SrTl(110)/SrSnO3(001) interface
functional: r2SCAN+rVV10 with HSE06 band edges
remark: this method failed a lab check: a barrier's change between two metals on one substrate
Schottky barrier Φ_n: 0.21 eV
Schottky barrier Φ_p: 3.36 eV

Zr3Ir on a GaN(10-10) substrate
functional: r2SCAN with HSE06 band edges
remark: this method failed its lab check
Schottky barrier Φ_n: 0.94 eV
Schottky barrier Φ_p: 2.21 eV

As in place of Si at the interface of MoSi2(110) on Si(001), 1.12×10¹⁴ per cm²
functional: DFT (r2SCAN)
remark: an idealized interface; this method failed its lab check
n-type Schottky barrier height: 0.56 eV
barrier height for hole injection from the contact: 0.22 eV

Nb(110) on SrO-terminated SrTiO3(001)
functional: r2SCAN+rVV10 with HSE06 band edges
Schottky barrier Φ_n: 0.07 eV